Computed values

Q: What does r²SCAN+rVV10 give for KBr₂ in No. 139?
A: The calculated band-gap energy is 2.08 eV.

Task: estimate the HSEsol result for caesium tetraiodoaluminate in No. 88.
Answer: formation energy -1.12 eV/atom

Task: estimate the PBEsol, quasi-harmonic to first order result for Sc4Pt7Ga6 in Im-3m.
Answer: mean linear thermal expansivity at 300 K calculated with the PBEsol functional 10.2 ppm/K, average linear thermal expansion coefficient from 300 to 1000 K calculated with PBEsol 10.7 ppm/K, PBEsol Grüneisen parameter γ at 300 K 2.00 and thermal pressure coefficient αK_T at 300 K (PBEsol) 4.90 MPa/K

Task: estimate the r²SCAN+U result for B-site ordered inverse spinel diiron nickel tetraoxide in No. 91.
Answer: V/N 10.4 A^3/atom

Task: estimate the r²SCAN+U result for CaCoSi₂O₆ in No. 15.
Answer: theoretical density 3.75 g/cm3 and signed distance to the hull of all other phases (positive above) -10 meV atom⁻¹

Q: What does r2SCAN meta-GGA give for Cs3SbO4 in P-43m?
A: The calculated min. direct gap is 2.51 eV.

Q: What does r2SCAN meta-GGA give for NbSb in No. 194?
A: The theoretical density is 8.42 g/cm3, the atomization energy per atom is 4.69 eV/atom and the electronic density of states at the Fermi level N(EF) is 0.417 per eV per atom.

Q: What does HSE06 hybrid DFT give for magnesium nitride chloride in No. 122?
A: The calculated band-gap energy is 3.17 eV.